Compound & Symmetry & Functional & Computed smallest direct gap [eV] & Hole mass (harmonic mean over directions) [m_e] & Shear modulus (Hill average) [GPa] & Young's modulus (Hill average) [GPa] & Poisson's ratio (Hill average) \\
\hline
In4TeSe2S & Cm, No. 8 & HSE06+D3(BJ) & 1.116 & 0.267 & 17.86 & 45.00 & 0.260 \\